Computed values

When FeNiSi₄ [R-3m] is calculated with PET-OMat-S (machine-learned potential) (remark: without LO-TO splitting), the ω_max(Γ) is 351 cm-1.

When NaBiAsBr [R3m] is calculated with SevenNet-0+D3(BJ) (machine-learned potential) (remark: without LO-TO splitting), the ω_max(Γ) is 164 cm-1.